Computed values

compound, system, theory, remark, result
"(0001) face of 4H-SiC fully covered with OH, one on each surface Si atom", "ordered monolayer of the aminosilane C15H36N2Si (O-H* + R-SiMe2(NMe2) → O-SiMe2R* + HNMe2, R = 11-aminoundecyl), molecular coverage 2.44 nm⁻², 1 per periodic cell", r2SCAN+rVV10 on rev-vdW-DF2 geometries, not checked against measurements; on the hexagonally stacked one of this polytype's two terraces, SAM formation energy per molecule vs the unfunctionalized surface and gas-phase precursor (negative if exothermic) -0.98 eV
adsorbate-free Pt(111) surface, "ordered monolayer of the carboxylic acid C11H5F17O2 (R-COOH → RCOO* + ½ H2, R = 1H,1H,2H,2H-perfluorodecyl), molecular coverage 2.5 nm⁻², 1 per periodic cell", BEEF-vdW on rev-vdW-DF2 geometries, not checked against measurements, SAM formation energy per molecule vs the unfunctionalized surface and gas-phase precursor (negative if exothermic) -0.75 eV; work function Φ of the uncoated substrate 5.92 eV
clean h-La2O3(0001) surface, "ordered monolayer of the carboxylic acid C13H26O2 (R-COOH → RCOO* + H*, R = dodecyl, H* on a surface anion), molecular coverage 2.99 nm⁻², 2 per periodic cell", BEEF-vdW on rev-vdW-DF2 geometries, not checked against measurements; includes a rearrangement of the surface, SAM formation energy per molecule vs the unfunctionalized surface and gas-phase precursor (negative if exothermic) -2.31 eV
clean θ-TaN(0001) (Ta-terminated), "ordered monolayer of the phosphonic acid C8H19O3P (R-PO(OH)2 → RPO3H* + ½ H2, R = octyl), molecular coverage 3.36 nm⁻², 1 per periodic cell", optB88-vdW on rev-vdW-DF2 geometries, "not checked against measurements; the uncoated surface has a lower, rebuilt form; a packing that reacted further is lower, so the layer may not last", SAM formation energy per molecule vs the unfunctionalized surface and gas-phase precursor (negative if exothermic) -3.83 eV